Formula  Space group  System  Theory  Result
InScAs4N6  P3m1  on the lattice of InScAl4N6  GGA-PBEsol  average nearest-neighbor distance 1.939 Å; mean distance d_avg of the 4 nearest atoms from the As site 2.058 Å
CrVTi4C4  C2/m, monoclinic  -3.6% biaxial strain parallel to (001), zero out-of-plane strain  LDA  average nearest-neighbor distance 2.010 Å; shortest C–X distance (X in the first shell) 2.008 Å; longest center-to-vertex distance in the C coordination polyhedron 2.025 Å